First-principles data

Within harmonic transition-state theory on r²SCAN+rVV10//rev-vdW-DF2, the reaction MoO2Br2* → MoOBr2* + O* on Mo(110) precovered with 7.1 NH per nm² (1.12 nm² cell) (remark: the same calculation in rev-vdW-DF2 missed its lab check on clean surfaces' barriers; the layer has a lower arrangement that the search missed; the layer rearranges into a higher form than its reference, and a lower one may exist; the search may have missed a lower arrangement of the layer; may be too fast, as any rise to the separated fragments isn't counted) is found to have a log10 of the reaction probability per collision from the gas (300 °C, if the layer doesn't block it) of 0.0. Within ωB97M-V//PBE0-D3(BJ), the gas-phase reaction NbCl4(NEt2) → NbCl4 + NEt2 (remark: not checked against measurements; unsure, as CCSD(T) disagrees) is found to have a bond dissociation enthalpy at 298 K of 232.9 kJ/mol, a Gibbs energy of reaction at 298 K and 1 bar of 173 kJ/mol, a Gibbs energy of reaction at 500 K and 1 bar of 133 kJ/mol and a Gibbs energy of reaction at 700 K and 1 bar of 93 kJ/mol.